Computed values

* water attack on Si(OH)₃-OH with Si–O bond rupture under aqueous conditions, no added explicit waters, c(etchant) = 1 mol dm⁻³, via an associative pathway: PBE0-D3(BJ)/SMD//B3LYP-D4 (remark: this method missed its lab check) ΔG of the reactant complex vs. separated reactants (25 °C) 3.7 kJ/mol, ΔG of TS1 for Si-O bond formation at 25 °C with respect to the separate reactants 108.5 kJ/mol, ΔG(separated reactants → intermediate adduct) at 25 °C 103.9 kJ/mol, free energy of the second transition state (Si–O bond breaking and hydrogen transfer) with respect to the isolated reactants at 25 °C 135.9 kJ/mol, G_rel of the product complex (25 °C, reference: infinitely separated reactants) 5.0 kJ/mol
* aqueous oxidation of the Si-Si bond of SiH(OSiH3)(SiH3)-SiH3 (a cluster model of silicon's native oxide) by H2O2 with F⁻, +3 explicit H2O, [preassociated etchant] = 1 M, stepwise oxidation: ωB97M-V/SMD//B3LYP-D4 (remark: this method missed its lab check) ΔG of the reactant complex vs. separated reactants (25 °C) 19.1 kJ/mol, ΔG‡(TS1) vs. separated reactants (Si–O formation + H transfer, 25 °C) 40.9 kJ/mol, ΔG(separated reactants → intermediate adduct) at 25 °C 40.5 kJ/mol, G(TS2) − G(separated reactants) for Si–O bond making, Si–Si and O–O bond breaking and H transfer at 25 °C 76.9 kJ/mol, G_rel of the product complex (25 °C, reference: infinitely separated reactants) -516.0 kJ/mol
* cleavage of the Si–H bond in the Si(SiH₃)(SnH₃)(OH)–H cluster model of SiGeSn by HF₂⁻ in aqueous solution, with 3 extra explicit water molecules and 1 M etchant, via an associative route: PBE0-D3(BJ)/SMD//B3LYP-D4 (remark: this method missed its lab check) ΔG of the reactant complex vs. separated reactants (25 °C) 15.3 kJ/mol, ΔG of TS1 for Si-F bond formation at 25 °C with respect to the separate reactants 62.7 kJ/mol, ΔG(separated reactants → intermediate adduct) at 25 °C 23.5 kJ/mol, Gibbs free energy of TS2 (Si–H bond cleavage with H transfer) relative to the separated reactants at 25 °C 51.8 kJ/mol, G_rel of the product complex (25 °C, reference: infinitely separated reactants) -52.5 kJ/mol
* cleavage of the Si–O bond by HF in water for the Si(OH)F₂-OSiH₃ cluster model of SiO₂, with 2 extra explicit water molecules and 1 M etchant, via an associative route: PBE0-D3(BJ)/SMD//B3LYP-D4 (remark: this method missed its lab check) ΔG of the reactant complex vs. separated reactants (25 °C) 15.0 kJ/mol, ΔG‡(TS1) vs. separated reactants (Si–F formation + H transfer, 25 °C) 38.6 kJ/mol, ΔG for forming the first intermediate, an adduct, from the separate reactants at 25 °C 19.5 kJ/mol, ΔG of the second intermediate vs. separated reactants (adduct, 25 °C) 30.0 kJ/mol, Gibbs energy ΔG of the Si–O bond-breaking transition state TS3 at 25 °C referenced to infinitely separated reactants 38.8 kJ/mol, G_rel of the product complex (25 °C, reference: infinitely separated reactants) 29.7 kJ/mol
* Si–N bond cleavage by F⁻ in the silicon nitride cluster model Si(OH)₃-NHSiH₃ in aqueous solution, with 2 extra explicit water molecules and 1 M etchant, via an associative route: ωB97M-V/C-PCM//B3LYP-D4 (remark: this method missed its lab check) ΔG of the reactant complex vs. separated reactants (25 °C) -6.0 kJ/mol, ΔG of TS1 for Si-F bond formation at 25 °C with respect to the separate reactants 18.1 kJ/mol, ΔG for forming the first intermediate, an adduct, from the separate reactants at 25 °C 7.8 kJ/mol, ΔG of TS2 vs. separated reactants (H transfer, 25 °C) 49.0 kJ/mol, ΔG of the second intermediate vs. separated reactants (adduct, 25 °C) 49.1 kJ/mol, Gibbs free energy change for forming the third intermediate (adduct) from the isolated reactants at 25 °C 37.9 kJ/mol
* the aqueous cleavage of the In-O bond of In(OH)2(H2O)-OZn(OH)(H2O)2 (a cluster model of an oxide of In, Ga, Zn or Sn, such as IGZO or ITO) by HF2⁻, 3 further explicit waters, etchant at 1 mol/L, a path on which the metal first binds the new group: ωB97M-V/C-PCM//B3LYP-D4 (remark: this method missed its lab check; includes the metal's uptake of water; the metal may hold too few waters; forms with a further bridge, which can be much lower, were left out) ΔG of the reactant complex vs. separated reactants (25 °C) -44.1 kJ/mol, Gibbs free energy at 25 °C of intermediate Int1 (after the metal binds a new ligand other than water, before bond cleavage) referenced to the infinitely separated reactants -60.5 kJ/mol
* aqueous cleavage of the Si-O bond of Si-OH at a corner of the cage Si4O6, whose other corners bear H (a cluster model of SiO2) by acid hydrolysis with H3O⁺, with 3 extra explicit water molecules and 1 M etchant, via an associative route: r²SCAN-D4/SMD//B3LYP-D4 (remark: this method missed its lab check; probably too high, as the hydronium must stay beside the bond) ΔG of the reactant complex vs. separated reactants (25 °C) 27.9 kJ/mol, ΔG of TS1 for Si-O bond formation at 25 °C with respect to the separate reactants 66.2 kJ/mol, ΔG for forming the first intermediate, an adduct, from the separate reactants at 25 °C 56.0 kJ/mol, ΔG of TS2 vs. separated reactants (H transfer, 25 °C) 60.0 kJ/mol, ΔG of the second intermediate vs. separated reactants (adduct, 25 °C) 59.6 kJ/mol, relative Gibbs energy of the third transition state (hydrogen transfer, 25 °C, separated reactants = 0) 65.4 kJ/mol
* cleavage of the Si–O bond by HF in water for the Si(GeH₃)₃-OH cluster model of SiGe, with 3 extra explicit water molecules and 1 M etchant, via an associative route: r²SCAN-D4/SMD//B3LYP-D4 (remark: this method missed its lab check) ΔG of the reactant complex vs. separated reactants (25 °C) 16.1 kJ/mol, ΔG(separated reactants → intermediate adduct) at 25 °C 52.3 kJ/mol, G_rel of the second TS (Si–O bond rupture with 2 H transfers, 25 °C, isolated reactants = 0) 54.8 kJ/mol, G_rel of the product complex (25 °C, reference: infinitely separated reactants) 17.3 kJ/mol
* aqueous cleavage of the Si-C bond of Si(OH)F2-CH2SiH3 (a cluster model of SiC or SiCO) by HF with H3O⁺, associative reaction path, 1 M etchant as a preformed complex, 3 added explicit waters: r²SCAN-D4/SMD//B3LYP-D4 (remark: this method missed its lab check) ΔG of the reactant complex vs. separated reactants (25 °C) 21.8 kJ/mol, ΔG‡(TS1) vs. separated reactants (Si–F formation + H transfer, 25 °C) 47.7 kJ/mol, ΔG(separated reactants → intermediate adduct) at 25 °C 34.2 kJ/mol, Gibbs energy of TS II relative to the separated reactants, Si–O bond formation, Si–C bond cleavage and H transfer, 25 °C 135.0 kJ/mol, G_rel of the product complex (25 °C, reference: infinitely separated reactants) -59.4 kJ/mol
* rupture of the Si–N linkage of Si(NHSiH₃)(NH₂)₂-NH₂, a molecular model of silicon nitride, by F⁻ together with NH₄⁺ in aqueous medium, associative reaction path, 1 M etchant as a preformed complex, 3 added explicit waters: LC-ωPBE-D3(BJ)/SMD//B3LYP-D4 (remark: this method missed its lab check) ΔG of the reactant complex vs. separated reactants (25 °C) 28.3 kJ/mol, ΔG of TS1 for Si-F bond formation at 25 °C with respect to the separate reactants 41.3 kJ/mol, ΔG(separated reactants → intermediate adduct) at 25 °C -17.1 kJ/mol, G(TS2) − G(separated reactants) for the Si–N bond-breaking step at 25 °C 9.6 kJ/mol, G_rel of the product complex (25 °C, reference: infinitely separated reactants) -53.0 kJ/mol
* Sn–O bond cleavage in Sn(OH)₃-OSn(OH)₃ (a cluster model of SnO₂) by HF together with H₃O⁺ in aqueous solution, via initial addition of the incoming ligand to the metal, 1 M etchant as a preformed complex, 3 added explicit waters: r²SCAN-D4/SMD//B3LYP-D4 (remark: this method missed its lab check; includes the metal's uptake of water; the metal may hold too few waters; forms with a further bridge, which can be much lower, were left out) ΔG of the reactant complex vs. separated reactants (25 °C) -123.3 kJ/mol, relative Gibbs free energy of TS1 (Sn-F bond forming and 2 H transfers, 25 °C, separated reactants set to zero) -83.8 kJ/mol, G_rel of the product complex (25 °C, reference: infinitely separated reactants) -137.0 kJ/mol
* aqueous oxidation of the Si-Sb bond of SiH2(OH)-SbH2 (a cluster model of antimony-doped silicon) by H2O2 with F⁻, +3 explicit H2O, [preassociated etchant] = 1 M, stepwise oxidation: r²SCAN-D4/SMD//B3LYP-D4 (remark: this method missed its lab check; a structure keeps a stray imaginary mode) ΔG of the reactant complex vs. separated reactants (25 °C) 4.2 kJ/mol
* Ge-Ge bond oxidation of GeH₂(OH)-GeH₃ (germanium cluster model) by H₂O₂ with HF in aqueous solution, +3 explicit H2O, [preassociated etchant] = 1 M, stepwise oxidation: LC-ωPBE-D3(BJ)/SMD//B3LYP-D4 (remark: this method missed its lab check) ΔG of the reactant complex vs. separated reactants (25 °C) 15.2 kJ/mol, ΔG(separated reactants → intermediate adduct) at 25 °C 24.2 kJ/mol, Gibbs energy of the second transition state relative to the separated reactants (Ge-F forms, Ge-O forms, Ge-Ge breaks, O-O breaks and H transfer, 25 °C) 148.5 kJ/mol, G_rel of the product complex (25 °C, reference: infinitely separated reactants) -365.8 kJ/mol
* cleavage of the Mo–O bond by HF in water for the MoO₂(OH)-OMoO₂OH cluster model of MoO₃, explicit solvation by 6 further H2O, 1 mol dm⁻³ etchant, mechanism in which the metal first coordinates the new ligand: ωB97M-V/SMD//B3LYP-D4 (remark: this method missed its lab check; includes the metal's uptake of water; the metal may hold too few waters; forms with a further bridge, which can be much lower, were left out) ΔG of the reactant complex vs. separated reactants (25 °C) 2.5 kJ/mol, ΔG‡(TS1) vs. separated reactants (Mo–F formation + H transfer, 25 °C) 6.4 kJ/mol, Gibbs free energy at 25 °C of intermediate Int1 (after the metal binds a new ligand other than water, before bond cleavage) referenced to the infinitely separated reactants -28.6 kJ/mol, ΔG of TS2 vs. separated reactants (H transfer, 25 °C) -2.1 kJ/mol, ΔG(IM2) relative to isolated reactants (bond unbroken, new metal-bound group other than H₂O, T = 25 °C) -8.0 kJ/mol, Gibbs energy ΔG of the Mo–O bond-breaking transition state TS3 at 25 °C referenced to infinitely separated reactants 22.5 kJ/mol
* Ti–O bond-breaking reaction of Ti(OH)₃-OTi(OH)₃ (TiO₂ cluster model) in water with NH₂OH as the O-nucleophile, explicit solvation by 3 further H2O, 1 mol dm⁻³ etchant, mechanism in which the metal first coordinates the new ligand: PBE0-D3(BJ)/SMD//B3LYP-D4 (remark: this method missed its lab check; includes the metal's uptake of water; the metal may hold too few waters; forms with a further bridge, which can be much lower, were left out) ΔG of the reactant complex vs. separated reactants (25 °C) -4.3 kJ/mol, ΔG‡(TS1) vs. separated reactants (Ti–O formation + H transfer, 25 °C) 12.6 kJ/mol, Gibbs free energy of the intermediate (bond intact, new non-water ligand on the metal) relative to the separated reactants at 25 °C -1.0 kJ/mol, G(TS2) − G(separated reactants) for the Ti–O bond-breaking step at 25 °C 42.2 kJ/mol, G_rel of the product complex (25 °C, reference: infinitely separated reactants) 22.2 kJ/mol
* aqueous oxidation of an edge SiF₂-Si linkage in an H-terminated 10-atom Si cluster that represents the (100) surface, by peracetic acid in the presence of HF, +3 explicit H2O, [preassociated etchant] = 1 M, stepwise oxidation: LC-ωPBE-D3(BJ)/SMD//B3LYP-D4 (remark: this method missed its lab check) ΔG of the reactant complex vs. separated reactants (25 °C) 22.5 kJ/mol, ΔG‡(TS1) vs. separated reactants (Si–O formation + H transfer, 25 °C) 38.2 kJ/mol, ΔG(separated reactants → intermediate adduct) at 25 °C 40.0 kJ/mol, TS2 free energy at 25 °C referenced to infinitely separated reactants (Si-O bond making, Si-Si and O-O bond breaking, 2 H transfers) 72.3 kJ/mol, G_rel of the product complex (25 °C, reference: infinitely separated reactants) -502.5 kJ/mol
* the aqueous cleavage of the Si-N bond of Si(CH3)(NH2)2-NHSiH3 (a cluster model of SiCN) by HO2⁻ (keeping its O-O bond), 3 further explicit waters, etchant at 1 mol/L, associative path: PBE0-D3(BJ)/SMD//B3LYP-D4 (remark: this method missed its lab check) ΔG of the reactant complex vs. separated reactants (25 °C) 8.0 kJ/mol, ΔG of TS1 for Si-O bond formation at 25 °C with respect to the separate reactants 44.2 kJ/mol, ΔG for forming the first intermediate, an adduct, from the separate reactants at 25 °C 41.6 kJ/mol, ΔG of TS2 vs. separated reactants (H transfer, 25 °C) 62.3 kJ/mol, ΔG of the second intermediate vs. separated reactants (adduct, 25 °C) 62.9 kJ/mol, G_rel of the product complex (25 °C, reference: infinitely separated reactants) -11.2 kJ/mol
* cleavage of the Si–Si bond in the Si cluster model Si(OH)₃-SiH₂F by aqueous HF₂⁻, with 3 extra explicit water molecules and 1 M etchant, via an associative route: PBE0-D3(BJ)/SMD//B3LYP-D4 (remark: this method missed its lab check) ΔG of the reactant complex vs. separated reactants (25 °C) 6.3 kJ/mol, ΔG of TS1 for Si-F bond formation at 25 °C with respect to the separate reactants 45.6 kJ/mol, ΔG for forming the first intermediate, an adduct, from the separate reactants at 25 °C 22.9 kJ/mol, Gibbs free energy of TS2 (Si–Si bond cleavage) relative to the separated reactants at 25 °C 61.9 kJ/mol, ΔG(separated reactants → Int2) at 25 °C, with the bond cleaved and a new substituent on the central atom 31.1 kJ/mol, relative Gibbs energy of the third transition state (hydrogen transfer, 25 °C, separated reactants = 0) 30.2 kJ/mol
* HF₂⁻-mediated Si–O bond scission in aqueous SiF₃-OTi(OH)₃ (a molecular model of titanium silicate), with 3 extra explicit water molecules and 1 M etchant, via an associative route: ωB97M-V/SMD//B3LYP-D4 (remark: this method missed its lab check; includes the metal's uptake of water; the metal may hold too few waters; forms with a further bridge, which can be much lower, were left out) ΔG of the reactant complex vs. separated reactants (25 °C) -1.5 kJ/mol, ΔG‡(TS1) vs. separated reactants (Si–F formation + H transfer, 25 °C) 18.1 kJ/mol, ΔG for forming the first intermediate, an adduct, from the separate reactants at 25 °C -31.1 kJ/mol, relative free energy of TS2 at 25 °C (Si-F bond formation, separated reactants taken as zero) -2.9 kJ/mol, ΔG of the second intermediate vs. separated reactants (adduct, 25 °C) -61.8 kJ/mol, Gibbs energy ΔG of transition state 3 (involving 3 hydrogen transfers) at 25 °C referenced to the reactants at infinite separation 0.0 kJ/mol
* Ge–Si bond oxidation in Ge(SiH₃)(OH)F-SiH₃ (SiGe cluster model) by aqueous H₂O₂, 1 M etchant, +3 explicit H2O, multi-step oxidation: PBE0-D3(BJ)/SMD//B3LYP-D4 (remark: this method missed its lab check) ΔG of the reactant complex vs. separated reactants (25 °C) 14.9 kJ/mol, relative Gibbs free energy of Int1 (bond unbroken, 25 °C, separated reactants = 0) 61.4 kJ/mol, Gibbs energy of the second reaction intermediate referenced to the infinitely separated reactants (after bond scission, with no group in its place, 25 °C) 33.1 kJ/mol, Gibbs energy of the third transition state relative to the separated reactants (Ge-O forms, O-O breaks and 3 H transfers, 25 °C) 67.8 kJ/mol, G_rel of the product complex (25 °C, reference: infinitely separated reactants) -418.0 kJ/mol
* wet-etch step in which aqueous OH⁻ breaks the Ge-O bond of the SiGe oxide model Ge(OH)F₂-OSiH₃, with 3 extra explicit water molecules and 1 M etchant, via an associative route: PBE0-D3(BJ)/SMD//B3LYP-D4 (remark: this method missed its lab check) ΔG of the reactant complex vs. separated reactants (25 °C) -27.9 kJ/mol, ΔG of TS1 for Ge-O bond formation at 25 °C with respect to the separate reactants -11.1 kJ/mol, ΔG for forming the first intermediate, an adduct, from the separate reactants at 25 °C -19.8 kJ/mol, G_rel of the 2nd TS (2 H transfers, T = 25 °C, zero at isolated reactants) -17.4 kJ/mol, ΔG of the second intermediate vs. separated reactants (adduct, 25 °C) -86.9 kJ/mol, free energy of the Ge–O bond-forming transition state TS3 relative to the isolated reactants at 25 °C -55.8 kJ/mol
* oxidation of the Si-Si bond in the silicon cluster model SiH₂(OH)-SiH₃ by aqueous H₂O₂/HCl, +3 explicit H2O, [preassociated etchant] = 1 M, stepwise oxidation: ωB97M-V/C-PCM//B3LYP-D4 (remark: this method missed its lab check) ΔG of the reactant complex vs. separated reactants (25 °C) 20.1 kJ/mol, ΔG‡(TS1) vs. separated reactants (Si–O formation + H transfer, 25 °C) 31.7 kJ/mol, ΔG for forming the first intermediate, an adduct, from the separate reactants at 25 °C 27.1 kJ/mol, ΔG of the second intermediate vs. separated reactants (adduct, 25 °C) 40.5 kJ/mol, Gibbs energy of the third transition state relative to the separated reactants (2 Si-O bonds form, Si-Si breaks, O-O breaks and H transfer, 25 °C) 91.2 kJ/mol, G_rel of the product complex (25 °C, reference: infinitely separated reactants) -535.0 kJ/mol
* acid hydrolysis of the Si–O bond in the SiO₂ cluster model SiF₃-OSi(OH)₃ by aqueous H₃O⁺, no added explicit waters, c(etchant) = 1 mol dm⁻³, via an associative pathway: ωB97M-V/SMD//B3LYP-D4 (remark: this method missed its lab check; with so few waters the separated reactants lie too high, so the etchant seems too reactive) ΔG of the reactant complex vs. separated reactants (25 °C) 7.0 kJ/mol, ΔG‡(TS1) vs. separated reactants (Si–O formation + H transfer, 25 °C) 109.7 kJ/mol, ΔG(separated reactants → intermediate adduct) at 25 °C 69.0 kJ/mol, free energy of the second transition state (Si–O bond breaking and hydrogen transfer) with respect to the isolated reactants at 25 °C 77.3 kJ/mol, G_rel of the product complex (25 °C, reference: infinitely separated reactants) 53.2 kJ/mol
* cleavage of the Si–O bond by HF in water for the SiF₃-OSiH₃ cluster model of SiO₂, with 4 extra explicit water molecules and 1 M etchant, via an associative route: r²SCAN-D4/SMD//B3LYP-D4 (remark: this method missed its lab check) ΔG of the reactant complex vs. separated reactants (25 °C) 18.2 kJ/mol, ΔG for forming the first intermediate, an adduct, from the separate reactants at 25 °C -10.4 kJ/mol, relative free energy of TS2 at 25 °C (Si-O bond formation, separated reactants taken as zero) 9.1 kJ/mol, ΔG of the second intermediate vs. separated reactants (adduct, 25 °C) 0.3 kJ/mol, Gibbs free energy change for forming the third intermediate (adduct) from the isolated reactants at 25 °C -7.0 kJ/mol, G_rel of the 4th TS (Si–O bond-breaking step, 25 °C, separated reactants as reference) 15.1 kJ/mol
* H₃O⁺-promoted hydrolysis of the Ge–O bond of the SiGe oxide model cluster Ge(OH)F₂-OSiH₃ in water, with 3 extra explicit water molecules and 1 M etchant, via an associative route: LC-ωPBE-D3(BJ)/SMD//B3LYP-D4 (remark: this method missed its lab check; probably too high, as the hydronium must stay beside the bond) ΔG of the reactant complex vs. separated reactants (25 °C) 35.8 kJ/mol, ΔG of TS1 for Ge-O bond formation at 25 °C with respect to the separate reactants 54.5 kJ/mol, ΔG for forming the first intermediate, an adduct, from the separate reactants at 25 °C 21.9 kJ/mol, G_rel of the 2nd TS (2 H transfers, T = 25 °C, zero at isolated reactants) 44.1 kJ/mol, ΔG of the second intermediate vs. separated reactants (adduct, 25 °C) 34.7 kJ/mol, relative Gibbs energy of the third transition state (hydrogen transfer, 25 °C, separated reactants = 0) 35.2 kJ/mol
* aqueous cleavage of the Ge-Si bond of Ge(OH)2-Si on an edge of a ten-atom cage cut from silicon and capped with H, as on a (100) face, with Si elsewhere (a cluster model of SiGe) by OH⁻, with 3 extra explicit water molecules and 1 M etchant, via an associative route: ωB97M-V/SMD//B3LYP-D4 (remark: this method missed its lab check) ΔG of the reactant complex vs. separated reactants (25 °C) 0.1 kJ/mol, ΔG of TS1 for Ge-O bond formation at 25 °C with respect to the separate reactants 32.2 kJ/mol, ΔG for forming the first intermediate, an adduct, from the separate reactants at 25 °C 19.8 kJ/mol, ΔG(separated reactants → Int2) at 25 °C, with the bond cleaved and a new substituent on the central atom 37.3 kJ/mol, relative Gibbs energy of the third transition state (hydrogen transfer, 25 °C, separated reactants = 0) 66.3 kJ/mol, G_rel of the product complex (25 °C, reference: infinitely separated reactants) -1.8 kJ/mol
* aqueous cleavage of the P-O bond of PO(OH)2-OPO(OH)2 (a cluster model of phosphosilicate glass) by F⁻, with 3 extra explicit water molecules and 1 M etchant, via an associative route: ωB97M-V/C-PCM//B3LYP-D4 (remark: this method missed its lab check) ΔG of the reactant complex vs. separated reactants (25 °C) -60.0 kJ/mol
* OH⁻-driven cleavage of the Ge-O linkage of GeH₃-OH in water, with 3 extra explicit water molecules and 1 M etchant, via an associative route: ωB97M-V/SMD//B3LYP-D4 (remark: this method missed its lab check) ΔG of the reactant complex vs. separated reactants (25 °C) 15.1 kJ/mol, ΔG‡(TS1) vs. separated reactants (Ge–O formation + H transfer, 25 °C) 39.1 kJ/mol, ΔG(separated reactants → intermediate adduct) at 25 °C 30.9 kJ/mol, free energy of the second transition state (Ge–O bond breaking and hydrogen transfer) with respect to the isolated reactants at 25 °C 39.1 kJ/mol, G_rel of the product complex (25 °C, reference: infinitely separated reactants) 13.7 kJ/mol
* hydrolytic cleavage of the silicon–nitrogen bond of the SiCN model compound SiF₃-NHSi(CH₃)₃ facilitated by aqueous H₃PO₄, with 3 extra explicit water molecules and 1 M etchant, via an associative route: ωB97M-V/SMD//B3LYP-D4 (remark: this method missed its lab check) ΔG of the reactant complex vs. separated reactants (25 °C) 27.3 kJ/mol, ΔG of TS1 for Si-O bond formation at 25 °C with respect to the separate reactants 33.8 kJ/mol, ΔG for forming the first intermediate, an adduct, from the separate reactants at 25 °C 23.1 kJ/mol, ΔG of TS2 vs. separated reactants (H transfer, 25 °C) 25.3 kJ/mol, ΔG of the second intermediate vs. separated reactants (adduct, 25 °C) -20.1 kJ/mol, free energy of the Si–O bond-forming transition state TS3 relative to the isolated reactants at 25 °C -2.5 kJ/mol
* Ge-O bond cleavage in Ge(OH)₃-OH by HF in aqueous solution, with 3 extra explicit water molecules and 1 M etchant, via an associative route: ωB97M-V/C-PCM//B3LYP-D4 (remark: this method missed its lab check) ΔG of the reactant complex vs. separated reactants (25 °C) 16.0 kJ/mol, ΔG of the second intermediate vs. separated reactants (adduct, 25 °C) -3.7 kJ/mol, G_rel of the product complex (25 °C, reference: infinitely separated reactants) 5.3 kJ/mol
* the aqueous cleavage of the Ge-Ge bond of Ge(GeH3)(OH)2-GeH3 (a cluster model of germanium) by HF2⁻, no further explicit waters, etchant at 1 mol/L, associative path: ωB97M-V/SMD//B3LYP-D4 (remark: this method missed its lab check; with so few waters the separated reactants lie too high, so the etchant seems too reactive) ΔG of the reactant complex vs. separated reactants (25 °C) 4.4 kJ/mol, ΔG of TS1 for Ge-F bond formation at 25 °C with respect to the separate reactants 54.2 kJ/mol, ΔG for forming the first intermediate, an adduct, from the separate reactants at 25 °C 25.0 kJ/mol, ΔG(separated reactants → Int2) at 25 °C, with the bond cleaved and a new substituent on the central atom 89.8 kJ/mol, Gibbs energy ΔG of transition state 3 (involving 2 hydrogen transfers) at 25 °C referenced to the reactants at infinite separation 101.6 kJ/mol, G_rel of the product complex (25 °C, reference: infinitely separated reactants) -24.4 kJ/mol
* Ge–O bond cleavage in GeF₃-OGe(OH)₃ (a cluster model of GeO₂) by HF together with H₃O⁺ in aqueous solution, associative reaction path, 1 M etchant as a preformed complex, 3 added explicit waters: PBE0-D3(BJ)/SMD//B3LYP-D4 (remark: this method missed its lab check) ΔG of the reactant complex vs. separated reactants (25 °C) 22.6 kJ/mol